First-principles data

rev-vdW-DF2 gives dissociation of adsorbed CH₃NH₂ into CH₃NH* and H* on Si-terminated C54 TiSi₂(111) (remark: this method missed its lab check) a forward activation barrier from the adsorbed reactant of 0.81 eV and a transition-state level on the energy profile, with the gas-phase reactant as zero of -0.05 eV.

DFT (r2SCAN) predicts that an O atom (neighbours Ga at 1.90 Å (which has 5 O), In at 2.16 Å (5 O), In at 2.17 Å (6 O); 3.92 Å from the defect) at an O vacancy (charge 0; the missing O was bonded to 1 In and 2 Ga; nearest metals Ga at 1.4 Å, Ga at 1.7 Å, In at 2.3 Å, Ga at 3.5 Å and Zn at 3.6 Å) in amorphous In-Ga-Zn oxide (In:Ga:Zn = 2:3:1) (remark: such values missed their lab check; a learned potential made the glass; the sign means little, as η is near 1) has an oxygen-17 quadrupolar coupling C_Q of -2.99 MHz and an asymmetry parameter η of the electric field gradient tensor of 0.99.

ωB97M-V/SMD//B3LYP-D4 predicts that the splitting of the silicon model compound SiH(SiH₃)(OH)-SiH₃ at the Si-Si bond by H₃PO₄ in water (1 M etchant, 3 more waters treated explicitly, direct channel with no intermediate adduct, distinct from the lowest-lying path found) (remark: this method missed its lab check) has an activation free energy at 25 °C (largest rise from the reactants or any earlier minimum) of 110.9 kJ/mol.

scalar-relativistic r²SCAN predicts that an isolated pair of neutral F and La atoms (lowest electronic state found, relative to the separate atoms) (remark: not checked against measurements) has a pair interaction energy at an interatomic distance of 0.6 Å of 547.0 eV and a pair interaction energy at an interatomic distance of 0.7 Å of 333.8 eV.

r²SCAN+rVV10 predicts that a surface Ru atom (bonded to 9 Ru, and to Mo of the adsorbate; level with the adsorbate-free surface's top heavy atom) beside the adsorbed product of the step MoO2Cl2 → MoO2Cl* + Cl* on clean Ru(0001) (at a coverage of 0.99/nm²) (remark: the product may have lower forms) has a shortest Ru–Ru bond of 2.60 Å, a longest Ru-Ru bond distance of 2.82 Å and a substrate–adsorbate bond distance d(Ru–Mo) of 2.48 Å.

HSE06 on r²SCAN+rVV10 geometries gives monoclinic HfO₂ (P21/c) alloyed with Ti at 6.25% of the metal sites (cell and ions relaxed to zero stress, single Hf₃₀Ti₂O₆₄ SQS cell) (remark: not checked against measurements) a highest occupied electronic level measured from that of the polar Pca2_1 structure, with energies lined up at the anions of 0.05 eV and a conduction band minimum relative to that of the polar Pca21 phase (aligned at the anions) of -0.01 eV.

B3LYP-D4/C-PCM predicts that the first transition state for Al-O bond cleavage by HF with H₃O⁺ in the Al₂O₃ cluster model AlF₂(H₂O)-OAl(OH)₂(H₂O) in water (3 further explicit waters, etchant at 1 mol/L, its parts already together, a path on which the metal first binds the new group; at this point: Al-F forms) has a r(Al–O_leaving) of 1.796 Å, a magnitude of the imaginary vibrational frequency of 74 cm^-1, a r(Al–F, forming) of 2.735 Å and an attack angle relative to the bond to the leaving group of 70 deg.

CCSD(T)//ωB97X-D3(BJ) gives the gas-phase dissociative electron attachment e⁻ + MoCpBr → MoCp + Br⁻ (remark: not checked against measurements) a thermodynamic threshold (T = 0 K) of 1.53 eV.

r²SCAN+rVV10 gives wurtzite AlN with Lu on 4.17% of the cation sites (stress-free, one quasi-random Al46Lu2N48 cell, lowest unconstrained path found for polarization reversal in 48 formula units) a V‡ per cation site of 21.59 Å3, a c/a ratio in the transition-state geometry of 1.614 and a calculated E_g (at the transition state) of 4.19 eV.

ωB97M-V//r²SCAN+rVV10 predicts that the reaction Al* + 3 CH3COOH(g) → Al vacancy holding 3 H + Al(CH3COO)3(g) at a top Al atom (originally bonded to 3 O) on bare (0001) surface of α-Al₂O₃ (in-plane supercell area: 1.37 nm2) (remark: r2SCAN+rVV10 missed its lab check on which materials etch) has an energy of the overall reaction per atom removed of -2.29 eV.

optB88-vdW//rev-vdW-DF2 predicts that SiCl₃N(C(CH₃)(NCH₃))(CH₃)* → Me-amd* + SiCl₃* on the Ni/Si-terminated NiSi(111) surface (Me-amd: N,N'-dimethylacetamidinate) (remark: the same calculation in rev-vdW-DF2 missed its lab check; a lower, chelated state may have been missed; only an estimate, as no saddle converged) has a forward activation barrier from the adsorbed reactant of 0.72 eV.

TASK gives beta-MoB (space group Cmcm) (remark: not checked against measurements) a specific Sharvin conductance, (111) plane of 1.04 ×10¹⁵ S/m² and a ballistic conductance per area, mean over all planes of 1.03 ×10¹⁵ S/m².

B2GP-PLYP-D3(BJ)//ωB97X-D3(BJ) gives the gas-phase dissociative ionization e⁻ + MgMe(NH2) → Mg(NH2)⁺ + CH3 + 2 e⁻ (remark: not checked against measurements) a thermodynamic threshold (T = 0 K) of 9.78 eV.

r²SCAN-D4//ωB97X-D3(BJ) gives the gas-phase dissociation GeMeF3 → GeMeF2 + F (remark: not checked against measurements) a dissociation energy at 0 K of 5.43 eV.

r²SCAN+rVV10 predicts that GaEt3 adsorbed on α-quartz SiO2(0001) with 9.7 geminal silanols per nm² (coverage 0.70 per nm², intact) (remark: this method missed its lab check) has an E_ad (negative values indicate attraction to the surface) of -0.92 eV.

ωB97M-V//r²SCAN+rVV10 predicts that the reaction Hf(acac)* + 3 F* → Hf vacancy + HfF3(acac)(g) at a top Hf atom (originally bonded to 6 F) on (100) facet of HfF₄ (in-plane supercell area: 1.52 nm2) (remark: not checked against measurements) has a desorption energy of the etching product of 4.66 eV.